Within PBE0, the rubidium yttrium bromide RbYBr$_4$ (C2/c) is found to have a band gap by PBE0 of 5.89 eV.
The (3$\bar{2}$$\bar{1}$2) surface of Tm-Pt compound Tm$_4$Pt$_3$ (R$\bar{3}$) was studied in r2SCAN, where its adsorption energy of H by r2SCAN equals -1.07 eV, its adsorption energy of CO by r2SCAN equals -2.507 eV and its adsorption energy of H less that of CO by r2SCAN equals 1.44 eV.
The (101) surface of platinum germanide PtGe$_2$ (Pnnm) was studied in BEEF-vdW, on RPBE's structures, where its adsorption energy of CO by BEEF-vdW equals -0.87 eV.
Within r2SCAN, the (010) surface of Mg(BF$_4$)F (C2/c) is found to have a surface energy of 0.40 J/m2.
H at an interstitial site (H$_{i}$) in rock-salt CaO (Fm$\bar{3}$m) was studied in the study of a defect (r2SCAN, against HSE06's band edges), where its defect's formation energy in mid-gap, under the growth that favours it equals 1.67 eV.
Within r2SCAN, Mn2Ir (I4/mmm) (face: (0 0 1)) is found to have a mean surface energy of the equilibrium shape of 2.12 J/m², a flatness of the equilibrium shape of 1.35, an elongation of the equilibrium shape of 1, a sphericity of the equilibrium shape of 0.94, a formation energy of a 5 nm particle of -0.149 eV per atom and a share of the equilibrium shape on {001} of 20 %.
Within r2SCAN+rVV10, the (100) surface of Sb$_4$Te$_3$S$_3$ (Cm) (remark: from the mean of two unlike faces) is found to have a semilocal electron affinity of 4.45 eV and a semilocal ionisation energy of 4.68 eV.
Si at an interstitial site (Si$_{i}$) in Fe-Pt compound Fe$_8$Pt (I4/mmm) was studied in r2SCAN (remark: with the framework broken), where its binding energy of one added Si atom equals -2.86 eV.
Within RPBE, the Sm-Tl compound SmTl$_2$ (Cmmm) (remark: −0.11 eV on another face) is found to have an adsorption energy of H by RPBE of -0.44 eV.
Within r2SCAN, the (011) surface of TlTiWO$_5$F (Ima2) is found to have a surface energy of 0.65 J/m2.
Within r2SCAN+rVV10, the (0001) surface of hexagonal CrSi$_2$ (atoms: as cut) is found to have a semilocal ionisation energy of 4.13 eV and a semilocal electron affinity of 3.55 eV.
orthorhombic ZnGeN$_2$ (Pna2$_1$) was studied in r2SCAN, without spin-orbit coupling, over all directions, where its electron effective mass equals 0.21 m_e.
Within r2SCAN, B2 ScCd (Pm-3m) is found to have a magnetic moment of 0.00 μB/atom.
Within r2SCAN+U, the aluminum vanadium oxide Al$_2$V$_4$O$_9$ (C2/c) is found to have a density of 4.63 g/cm³ and an energy above competing phases of 30 meV/atom.
Within HSEsol, AgSi$_{29}$N$_{40}$ (P1) is found to have a calculated band gap of 0.86 eV.
β-NaAlO$_2$ was studied in r2SCAN, where its magnetic moment equals 0.00 μB/atom.
LaGeBO$_5$ (P3$_1$) was studied in r2SCAN+rVV10, where its formation energy equals -2.83 eV/atom.
Rb2Ca2O3 (P21/c) was studied in HSE06, where its magnetic moment equals 0.00 μB/atom.
the Mn-Ir compound Mn$_5$Ir (Cmmm) was studied in r2SCAN, where its volume equals 14.1 Å³/atom.
the magnesium mercury zinc sulfide MgHgZn$_2$S$_4$ (I$\bar{4}$2m) was studied in r2SCAN, where its binding energy of a hydrogen-like donor equals 32.9 meV, its orbital radius of a hydrogen-like donor equals 22.2 Å and its static permittivity that screens a point charge equals 9.9.
the cadmium indium selenide Cd$_5$In$_2$Se$_8$ (I$\bar{4}$m2) was studied in r2SCAN+rVV10, where its shear modulus equals 15 GPa and its Young's modulus equals 41 GPa.
Within r2SCAN, the magnesium cadmium titanium oxide MgCdTi$_2$O$_6$ (R3) is found to have a depth of the self-trapped electron's level of 1.33 eV, an electron self-trapping energy of 0.54 eV and a self-trapping energy of an electron on a metal or metalloid of 0.54 eV.
Within r2SCAN, Zr$_6$CN$_2$ (P4$_2$/mnm) is found to have a formation energy of -1.16 eV/atom.
The (010) surface of SrY$_2$Si$_3$O$_{10}$ (P$\bar{1}$) (atoms: as cut) was studied in r2SCAN+rVV10, where its semilocal ionisation energy equals 6.34 eV and its semilocal electron affinity equals 0.63 eV.
Within r2SCAN, the titanium niobium boride TiNbB$_2$ (Amm2) is found to have a bulk modulus of 244 GPa.
The (001) surface of K2NiF4-type Ca2SiO4 (I4/mmm) was studied in r2SCAN, where its ionization potential equals 4.07 eV.
Within r2SCAN, the lithium titanium niobium germanide LiTi$_{16}$Nb$_8$Ge$_{16}$ (P4/m) (spin-restricted) is found to have a formation energy of -0.61 eV/atom.
Within HSE06, Ca2In2O5 (Pnma) is found to have a calculated least direct gap of 2.71 eV, a calculated band gap with spin-orbit coupling of 2.71 eV, a density of 5.06 g/cm³ and an energy above competing phases of 55 meV/atom.
calcite-type LuBO$_3$ was studied in r2SCAN, where its density equals 6.89 g/cm³, its energy above competing phases equals 13 meV/atom and its cohesive energy equals 7.13 eV/atom. Measurements on LuBO3 (phase not stated) find a density of 6.9 g/cm³.
LaNi2SnSb (P4/nmm) was studied in r2SCAN, where its magnetic moment equals 0.00 μB/atom.
Within r2SCAN+rVV10, the thallium mercury bromide Tl$_2$HgBr$_8$ (C2/m) is found to have a volume of 31.6 Å³/atom.
Mg8RuIr7F48 (R-3) was studied in r2SCAN, where its formation energy equals -2.51 eV/atom.